formula  symmetry  case  theory  remark  Ir 4f binding energy minus that of iridium substituting for silicon in charge state -1 [eV]  initial-state contribution to the Ir 4f core-level shift relative to substitutional Ir on the Si site in charge state -1 [eV]  final-state contribution to the Ir 4f core-level shift relative to Ir on the Si site in charge state -1 [eV]
diamond cubic Si  Fd-3m  interstitial Ir, charge -1, atom: Ir with 7 Si at 2.37 to 2.94 Å, part of the defect  r2SCAN ΔSCF  such values missed their lab check, which had only other elements; one k-point can split like atoms by about 0.3 eV; the frozen core may make Ir's shifts too large  -0.58  -0.53  -0.05